DFT results

crystal, system, functional, remark, solute-induced increase in specific grain boundary resistance [fΩ m²], resistance-area product [fΩ m²], 1 − T̄ (T̄ = mean electron transmission probability) [%], areal Landauer conductance [×10¹⁵ S/m²]
Cl at the (112̄4)[11̄00] symmetric tilt grain boundary in hcp Ru, "dopant on Ru site, 1.55 dopant atoms/nm²", PBEsol + Landauer transport, the same calculation in r2SCAN missed its lab check on pure metals' clean boundaries; may not be converged, 0.036, 0.777, 57.7, 0.7422
W_Al substitutional defect at the θ-CuAl₂ (211) twin interface, with 1.36 solute atoms per square nanometre, r²SCAN + Landauer transport, this method missed its lab check on pure metals' clean boundaries; may include another fault beside the boundary; may not be converged, 0.109, 1.02, 49.3, 0.4824
Mn at the Σ3 (110) twist grain boundary in bcc Mo, "substituting for Mo, 4.75 solute atoms per nm²", LDA + Landauer transport, the same calculation in r2SCAN missed its lab check on pure metals' clean boundaries; the functionals differ widely on the added resistance; what a magnetic solute adds depends strongly on the functional; may not be converged, 0.078, 0.806, 49.4, 0.6135
Ag at the Σ5 (210)[001] symmetric tilt grain boundary in bcc W, "dopant on W site, 1.11 dopant atoms/nm²", LAK + Landauer transport, the same calculation in r2SCAN missed its lab check on pure metals' clean boundaries; may not be converged, 0.17, 1.77, 56.9, 0.3221
Cl at the Σ5 (310)[001] symmetric tilt grain boundary of Ir (fcc), "dopant on Ir site, 1.07 dopant atoms/nm²", PBEsol with spin–orbit coupling + Landauer transport, the same calculation in r2SCAN missed its lab check on pure metals' clean boundaries; may not be converged, -0.018, 0.807, 61.2, 0.7578
substitutional Co (Ni site) at the (101) twin boundary of NiSi in the MnP structure, with 0.99 solute atoms per square nanometre, PBEsol + Landauer transport, the same calculation in r2SCAN missed its lab check on pure metals' clean boundaries; a lower structure may exist; the solute hardly binds there; the solute's site lies off the boundary plane; may not be converged, 0.14, 1.75, 52.5, 0.3006
Ni at the Σ5 (310)[001] symmetric tilt grain boundary of Al (fcc), "interstitial solute, 0.99×10¹⁴ atoms/cm²", LAK + Landauer transport, the same calculation in r2SCAN missed its lab check on pure metals' clean boundaries; may not be converged, 0.025, 0.375, 34.6, 0.9218
Ta impurity in the coherent twin boundary (Σ3 [11̄0](111) symmetric tilt) of FCC Rh, "dopant on Rh site, 3.2 dopant atoms/nm²", r²SCAN + Landauer transport, this method missed its lab check on pure metals' clean boundaries; may not be converged, 0.159, 0.233, 34.0, 1.460